Calculations on an arsenic-on-oxygen substitution in low quartz (silica) (μ_tot(q = 0) = 1 μB, μ_tot(q = -1) = 0 μB) with HSE (remark: a lower state was found) yield a mass-weighted displacement ΔQ between the charge states (0/-1) of 1.86 amu^½ Å and a largest displacement of an atom between the charge states (0/-1) of 0.13 Å.

Calculations on a titanium-on-hafnium substitution in ferroelectric orthorhombic hafnia (μ_tot(q = +2) = 2 μB, μ_tot(q = +1) = 1 μB) with DD-r2SCAN (remark: the same atoms are lower as another defect) yield a mass-weighted displacement ΔQ between the charge states (+2/+1) of 3.60 amu^½ Å and a largest displacement of an atom between the charge states (+2/+1) of 0.19 Å.

With r²SCAN, we obtain for a phosphorus-on-silicon substitution in beta-silicon nitride (μ_tot(q = +1) = 0 μB, μ_tot(q = 0) = 1 μB) (remark: one charge is never the lowest (negative U)) a mass-weighted displacement ΔQ between the charge states (+1/0) of 2.03 amu^½ Å and a largest displacement of an atom between the charge states (+1/0) of 0.24 Å.

Calculations on Se on Si's site in zinc-blende SiGe (F-43m) (an ordered alloy, net spin 0 μB at charge +2 and 1 μB at charge +1) with DD-r2SCAN yield a mass-weighted displacement ΔQ between the charge states (+2/+1) of 0.62 amu^½ Å and a largest displacement of an atom between the charge states (+2/+1) of 0.02 Å.

With DD-r2SCAN, we obtain for oxygen in an interstitial position in wurtzite gallium nitride (μ_tot(q = +1) = 1 μB, μ_tot(q = 0) = 0 μB) (remark: the same atoms are lower as another defect) a mass-weighted displacement ΔQ between the charge states (+1/0) of 3.52 amu^½ Å and a largest displacement of an atom between the charge states (+1/0) of 0.41 Å.

With DD-r2SCAN, we obtain for nitrogen in an interstitial position in IGZO (P2/m) (ordered-cation model, N↑ − N↓ equivalent to 0 μB at q = +5 and 1 μB at q = +4) (remark: one charge is never the lowest (negative U); an unsure charge correction) a mass-weighted displacement ΔQ between the charge states (+5/+4) of 3.93 amu^½ Å and a largest displacement of an atom between the charge states (+5/+4) of 0.22 Å.

Calculations on a complex of a substitutional antimony atom and chlorine in an interstitial position in diamond cubic silicon (Fd-3m) (μ_tot(q = +2) = 0 μB, μ_tot(q = +1) = 1 μB) with DD-r2SCAN (remark: one charge is never the lowest (negative U); the pair isn't bound at some charges) yield a mass-weighted displacement ΔQ between the charge states (+2/+1) of 2.16 amu^½ Å and a largest displacement of an atom between the charge states (+2/+1) of 0.33 Å.

With HSE, we obtain for an O vacancy near the monoclinic-HfO2(001)/amorphous-SiO2 interface (at a depth of 4.6 Å in amorphous SiO2 from interface 2, 2-fold coordinated by Si) (remark: one site in one model; not converged with the cell's size; this method missed its lab check; includes rebonding) a mass-weighted displacement ΔQ between the charge states (+2/0) of 17.4 amu^½ Å.